First-principles data

According to r²SCAN+rVV10 with HSE06 band edges, Pd at the W position in 2H-tungsten diselenide (P63/mmc) (remark: less sure for a partly filled d or f shell; a charge may not be stable) has a (-/2-) charge transition level above the VBM of 1.38 eV and a (-/2-) charge transition level below the CBM of 0.12 eV.

According to r²SCAN+rVV10 with spin–orbit coupling, intralayer Pt interstitial in free-standing monolayer 2H-MoS2 (remark: the same atoms are lower as another defect; such values missed their lab check) has a (0/-) charge transition level above the VBM of 1.67 eV, a (0/-) charge transition level below the CBM of 0.05 eV and a charge-state transition energy E(0/-1) on the absolute vacuum scale of -4.45 eV.

According to HSE06 hybrid DFT, N at the O position in ordered Hf0.5Zr0.5O2 (Pc) (an ordered alloy, in its lowest form at each charge) (remark: its two charges lie on unlike sites or axes; not checked against measurements) has a (+/-) charge transition level above the VBM of 1.88 eV, a pressure dependence of the (+1/-1) level above EV, d(ET − EV)/dP of -7 meV/GPa and a pressure coefficient of the energy separation from the (+1/-1) level up to the CBM of 18 meV/GPa.

According to r2SCAN meta-GGA, the C interstitial in monoclinic hafnium oxide (P21/c) (net spin 1 μB at charge -3 and 0 μB at charge -4, in a metastable form at charge -3) (remark: one charge is never the lowest (negative U); the same atoms are lower as another defect; this method missed its lab check) has a (3-/4-) charge transition level above the VBM of 3.15 eV and a (3-/4-) charge transition level below the CBM of 1.43 eV.